[PET-MAD-S 1.6 (machine-learned potential)] CaH2 (P42/mnm), at a pressure of 16 GPa (remark: without LO-TO splitting): ω_max(Γ) = 1608 cm⁻¹